DFT results

Crystal; Space group; Theory; Mo–neighbour distance averaged over the 15 closest atoms [Å]
Ti3MoSi2; Fmm2, No. 42; r²SCAN; 2.953